With BEEF-vdW, we obtain for TiWCoAg in Pm a density of states within about 0.4 eV of the Fermi level of 0.768 states/eV per atom.

With HISS, we obtain for TaFe2Ni2Zn in Imm2 (superlattice period 1 + 1) a density of states within about 0.4 eV of the Fermi level of 0.358 states/eV per atom, a spin polarisation near the Fermi level of -6.63 % and a largest spin moment on one atom of 3.159 μB.

With PBEsol, we obtain for MoWBC2 in Imm2 (superlattice period 3 + 3) a formation energy of 0.27 eV per atom.

With MACE-MPA-0 (machine-learned potential), we obtain for CoSeS in Pmn21 a shear modulus (Hill average) of 74.64 GPa, a Young's modulus (Hill average) of 186.8 GPa, a Poisson's ratio (Hill average) of 0.251, a longitudinal speed of sound in a polycrystal of 6.071 km/s, a transverse speed of sound in a polycrystal of 3.501 km/s and an elastic Debye temperature of 464.7 K.

Calculations on Ti4In in Immm with rSCAN (remark: doubtful: it includes the strain energy of another functional's geometry) yield a formation energy of -0.11 eV per atom.

Calculations on Mn2Ir5Rh5 in Pmmm (superlattice period 1 + 1) with PBEsol yield a mean distance from Ir to its 12 nearest neighbours of 2.673 Å.

With r2SCAN+SOC, we obtain for Ta2Ti2WRu3 in P4/mmm (superlattice period 4 + 4) a volume of 15.4 Å³ per atom.

Calculations on TaAlSi in P21/m (superlattice period 4 + 4) with r2SCAN yield a mean distance from Al to its 12 nearest neighbours of 2.815 Å and a mean distance from Si to its 12 nearest neighbours of 2.839 Å.

With BEEF-vdW, we obtain for Y3HfO in Pm-3m (remark: doubtful: it includes the strain energy of another functional's geometry) a formation energy of -1.05 eV per atom.

With r2SCAN, we obtain for Y4AgAuMg2 in P4/mmm (superlattice period 1 + 1) a volume of 25.1 Å³ per atom.

Calculations on chalcopyrite MgSiSb2 with TPSS (remark: doubtful) yield a mean electron effective mass of 0.36 electron masses.

Calculations on Pb2Sb2O4ICl in Amm2 with LDA (remark: doubtful: it includes the strain energy of another functional's geometry) yield a formation energy of -1.31 eV per atom.